First-principles data

formula, space group, method, mean shortest distance from H to any other atom [Å]
K3ScH5F, P1, DFT-HSE06, 1.999